First-principles data

* Sc₃Rh₂Ag intermetallic in P4/mmm: DFT-HSE06 (remark: doubtful: it includes the strain energy of another functional's geometry) formation energy -0.93 eV per atom
* cadmium mercury zinc selenide CdHg₂Zn₃Se₆ in Pmm2, neutral V_Se (site 4 of 6), 24-atom host supercell: DFT-r2SCAN mean outward shift of the defect site's first shell of neighbours -0.283 Å, largest shift of a host atom 0.760 Å
* ZnAlPS in Cm: DFT-HSE06 calculated band gap 2.98 eV
* vanadium selenide VSe₂ in P6₃/mmc, neutral v_V (site 1 of 2), 36-atom simulation cell, V-rich chemical potentials: SevenNet-0 (machine-learned potential) (remark: doubtful: it includes the strain energy of another functional's geometry) formation energy 2.87 eV
* scandium hafnium niobium nitride Sc₂Hf₃NbN₆ in C2/m: MS-B86bl density of states within about 0.4 eV of the Fermi level 0.248 states/eV per atom
* Fe₃Al₂ intermetallic in Fdd2, (100)-oriented surface, thickness t = 6.4 Å: DFT-PBEsol (remark: doubtful: the cells may differ in a second way, such as a distortion that only some of them made, so their differences needn't come from the stated change) mean distance to the nearest neighbour 2.398 Å, distance between the film's outermost nuclei 4.749 Å, shortest distance between two atoms 2.338 Å
* Hf2TaC2N in P3m1, (11-20) surface, 6.4 Å film: HSE12s (remark: doubtful: it includes the strain energy of another functional's geometry) surface energy 3.49 J/m²
* scandium germanide ScGe₃ in P6₃/mmc: DFT-HSE06 density of states within about 0.4 eV of the Fermi level 0.340 states/eV per atom